Simulation summary

trivanadium tetrasulfide in C2/m by SCAN+rVV10 (remark: not the ground state; doubtful: it includes the strain energy of another functional's geometry) -> enthalpy of formation -1.3 eV atom⁻¹
UCrO$_{4}$ in P2$_{1}$/c, (001) face, thickness t = 8.0 Å by DFT-PBEsol -> highest spin magnetic moment among all atomic sites 2.293 μB
MgSnP in P4/nmm, (100) face, thickness t = 13.1 Å by hybrid DFT (HSE06) (remark: doubtful: it includes the strain energy of another functional's geometry) -> E$_{surf}$ 0.5 J m-2
SrPdAuSn$_{2}$ in P4/nmm by DFT-PBEsol (remark: without LO-TO splitting) -> highest-frequency Γ mode without LO–TO splitting 190 cm^-1
Rh2CuAl8 in C2/m, (010) surface, 20.4 Å film by AM05 -> E$_{surf}$ 1.3 J m-2
Ca$_{2}$RuZn$_{6}$ in P$\bar{3}$m1, (0001) face, thickness t = 5.8 Å by hybrid DFT (HSE06) -> calculated bandgap energy 0.0 eV
YSc$_{2}$Pd$_{4}$In in R$\bar{3}$m, La substituting for Y, 1 of 4 replaced by PBEsol+SOC -> mean density of states in a window of roughly ±0.4 eV centred on E$_{F}$ 0.597 states/eV per atom
ZrNbAlC in P$\bar{3}$m1, Ge substituting for Al, 1 of 8 replaced by DFT (LDA) (remark: doubtful: it includes the strain energy of another functional's geometry) -> ΔE$_{sub}$ -0.6 eV
MnCo4Ni4, (100) film, about 11 Å thick (on the ordered crystal's own axes), with Pd for the outermost Ni by hybrid DFT (HSE06) -> work function φ 4.1 eV
MoVS$_{4}$ in C2/m by optB88-vdW -> mean density of states in a window of roughly ±0.4 eV centred on E$_{F}$ 0.540 states/eV per atom
InGa$_{3}$P$_{2}$As$_{2}$ in P3m1, neutral vacancy on the Ga sublattice (next to 3 As and 1 P), periodic cell with 32 atoms by DFT-PBEsol (remark: doubtful: the moment doesn't fit the electron count, so bands are partly filled on this k-mesh) -> total magnetic moment per cell 0.889 μB, highest spin magnetic moment among all atomic sites 0.193 μB
SnPb$_{3}$Se$_{4}$ in Cm by rev-vdW-DF2 -> enthalpy of formation -0.5 eV atom⁻¹